According to r²SCAN on HSE06 geometries, a titanium–yttrium defect pair (Ti_Zr–Y_Zr) in m-ZrO2 (charge 0, spin 1/2, about C1 symmetry, nucleus: Zr with 7 O at 2.01 to 2.35 Å, 2.19 Å from the atom with the most spin) (remark: a lower, rearranged state exists; the isotropic part lacks core polarization; in a test radical the isotropic part was over 25% off the all-electron value) has a ⁹¹Zr dipolar hyperfine term T (A∥ = a_iso + 2T) of -0.73 MHz.